| Crystal | Method | Remark | Result |
|---|---|---|---|
| rhombohedral CaSnO3(01-12)/cubic Si(110) interface | r2SCAN+rVV10 with HSE06 band edges | - | VBO (CaSnO3 relative to Si) -3.46 eV; CBO (CaSnO3 relative to Si) 0.23 eV |
| cubic NaI(110)/rhombohedral LaAlO3(10-14) interface | r2SCAN+rVV10 with HSE06 band edges | - | VBO (NaI relative to LaAlO3) 1.03 eV; CBO (NaI relative to LaAlO3) 0.25 eV |
| orthorhombic CaTiO3(010)/tetragonal ZnSnP2(100) interface | r2SCAN+rVV10 with HSE06 band edges | - | VBO (CaTiO3 relative to ZnSnP2) -2.44 eV; CBO (CaTiO3 relative to ZnSnP2) -0.23 eV |
| orthorhombic Sb2Se3(100)/cubic YPtSb(110) interface | r2SCAN+rVV10 with HSE06 band edges | - | VBO (Sb2Se3 relative to YPtSb) -1.52 eV; CBO (Sb2Se3 relative to YPtSb) -0.82 eV |
| cubic NaCl(100)/cubic BaS(100) interface | r2SCAN+rVV10 with HSE06 band edges | - | VBO (NaCl relative to BaS) -2.51 eV; CBO (NaCl relative to BaS) 1.11 eV |
| monoclinic NdNbO4(22-1)/trigonal La2O3(0001) interface | r2SCAN+rVV10 with HSE06 band edges | 4f levels left out | VBO (NdNbO4 relative to La2O3) -0.55 eV; CBO (NdNbO4 relative to La2O3) -0.64 eV |
| cubic MgSc2S4(110)/cubic Cu2O(110) interface | r2SCAN+rVV10 with HSE06 band edges | - | VBO (MgSc2S4 relative to Cu2O) -1.11 eV; CBO (MgSc2S4 relative to Cu2O) -0.46 eV |
| cubic InP(111)B/cubic AlAs(111)A interface, coincidence cell 3 | r2SCAN+rVV10 with dielectric-dependent hybrid r2SCAN band edges | not checked against measurements | VBO (InP relative to AlAs) 0.18 eV; CBO (InP relative to AlAs) -0.52 eV |
| cubic BeTe(100)/tetragonal MgGeP2(001) interface, coincidence cell 2 | r2SCAN+rVV10 with dielectric-dependent hybrid r2SCAN band edges | not checked against measurements | VBO (BeTe relative to MgGeP2) 0.65 eV; CBO (BeTe relative to MgGeP2) 1.11 eV |
| cubic ZnS(110)/tetragonal Ga2AsP(112) [zincblende (110)] interface, coincidence cell 2 | r2SCAN+rVV10 with dielectric-dependent hybrid r2SCAN band edges | not checked against measurements | VBO (ZnS relative to Ga2AsP) -1.61 eV; CBO (ZnS relative to Ga2AsP) 0.50 eV |
| I-42d CuBSe2(101) on Pnma BaCO3(101) | r2SCAN+rVV10 with HSE06 band edges | - | VBO (CuBSe2 relative to BaCO3) 2.76 eV; CBO (CuBSe2 relative to BaCO3) -1.16 eV |
| tetragonal Cu2ZnGeS4(001)/cubic ZnS(100) interface | r2SCAN+rVV10 with HSE06 band edges | - | VBO (Cu2ZnGeS4 relative to ZnS) 0.14 eV; CBO (Cu2ZnGeS4 relative to ZnS) -1.60 eV |
| tetragonal TmOI(001)/tetragonal PbF4(001) interface | r2SCAN+rVV10 with HSE06 band edges | 4f levels left out | VBO (TmOI relative to PbF4) 3.59 eV; CBO (TmOI relative to PbF4) 3.85 eV |
| P-4m2 AlInP2(100) [zincblende (110)] on I-42d ZnSnAs2(110) | r2SCAN+rVV10 with HSE06 band edges | not checked against measurements | VBO (AlInP2 relative to ZnSnAs2) -0.88 eV; CBO (AlInP2 relative to ZnSnAs2) 0.67 eV |
| I41/a CaMoO4(001) on I41/amd TiO2(112) | r2SCAN+rVV10 with HSE06 band edges | - | VBO (CaMoO4 relative to TiO2) -0.78 eV; CBO (CaMoO4 relative to TiO2) 0.45 eV |
| cubic GaSb(110)/tetragonal AlInAs2(100) [zincblende (110)] interface, coincidence cell 3 | r2SCAN+rVV10 with dielectric-dependent hybrid r2SCAN band edges | this method missed its lab check | VBO (GaSb relative to AlInAs2) 0.92 eV; CBO (GaSb relative to AlInAs2) -0.10 eV |
| cubic InAs(110)/cubic CuI(110) interface | HSE06 hybrid DFT | not checked against measurements | VBO (InAs relative to CuI) 0.16 eV; CBO (InAs relative to CuI) -2.10 eV |
| monoclinic Ta2O5(100)/orthorhombic BaSiN2(010) interface | r2SCAN+rVV10 with HSE06 band edges | - | VBO (Ta2O5 relative to BaSiN2) -4.14 eV; CBO (Ta2O5 relative to BaSiN2) -3.59 eV |
| monoclinic ZrO2(110)/orthorhombic BaSiO3(001) interface | r2SCAN+rVV10 with HSE06 band edges | - | VBO (ZrO2 relative to BaSiO3) 1.18 eV; CBO (ZrO2 relative to BaSiO3) -0.08 eV |
| rhombohedral CuAlO2(01-12)/cubic CsBr(110) interface | r2SCAN+rVV10 with HSE06 band edges | - | VBO (CuAlO2 relative to CsBr) 1.45 eV; CBO (CuAlO2 relative to CsBr) -0.62 eV |
| tetragonal CdSnAs2(100)/tetragonal InGaAs2(001) [zincblende (100)] interface, coincidence cell 4 | HSE06 hybrid DFT | not checked against measurements | VBO (CdSnAs2 relative to InGaAs2) 0.00 eV; CBO (CdSnAs2 relative to InGaAs2) -0.40 eV |
| cubic Ca2Ta2O7(100)/cubic NdN(100) interface | r2SCAN+rVV10 with HSE06 band edges | 4f levels left out | VBO (Ca2Ta2O7 relative to NdN) -1.57 eV; CBO (Ca2Ta2O7 relative to NdN) 1.65 eV |
| tetragonal Ga2AsP(100) [zincblende (110)]/cubic CuCl(110) interface | r2SCAN+rVV10 with dielectric-dependent hybrid r2SCAN band edges | this method missed its lab check | VBO (Ga2AsP relative to CuCl) 0.90 eV; CBO (Ga2AsP relative to CuCl) -0.29 eV |
| tetragonal InGaP2(100) [zincblende (110)]/cubic MgO(100) interface | r2SCAN+rVV10 with HSE06 band edges | - | VBO (InGaP2 relative to MgO) 1.96 eV; CBO (InGaP2 relative to MgO) -2.95 eV |